[scalar-relativistic r²SCAN] isolated neutral Cd–Bi diatomic system, lowest electronic state found, interaction energy divided by the bare nuclear Coulomb repulsion (remark: not checked against measurements): screening function (0.4 Å apart) = 0.0608, screening function (0.45 Å apart) = 0.0480, screening function (0.5 Å apart) = 0.0387, screening function (0.6 Å apart) = 0.0262, screening function (0.7 Å apart) = 0.0178, screening function (0.8 Å apart) = 0.0122
[scalar-relativistic r²SCAN] isolated neutral Cr–Ir diatomic system, lowest electronic state found, interaction energy divided by the bare nuclear Coulomb repulsion (remark: not checked against measurements; lacks spin-orbit coupling, which matters here): screening function (1 Å apart) = 0.00509, screening function (1.1 Å apart) = 0.00331, screening function (1.2 Å apart) = 0.00209, screening function (1.3 Å apart) = 0.00126, screening function (1.4 Å apart) = 0.000710, screening function (1.5 Å apart) = 0.000351
[scalar-relativistic r²SCAN] an isolated pair of neutral Ca and Ba atoms, lowest electronic state found, the interaction energy over the bare nuclei's repulsion (remark: not checked against measurements): screening function (0.7 Å apart) = 0.0274, screening function (0.8 Å apart) = 0.0201, screening function (0.9 Å apart) = 0.0153, screening function (1 Å apart) = 0.0117, screening function (1.1 Å apart) = 0.00879, screening function (1.2 Å apart) = 0.00661
[scalar-relativistic r²SCAN] isolated neutral Fe–Rb diatomic system, lowest electronic state found, interaction energy divided by the bare nuclear Coulomb repulsion (remark: not checked against measurements): screening function (1.2 Å apart) = 0.00385, screening function (1.3 Å apart) = 0.00268, screening function (1.4 Å apart) = 0.00185, screening function (1.5 Å apart) = 0.00128, screening function (1.6 Å apart) = 0.000900, screening function (1.8 Å apart) = 0.000459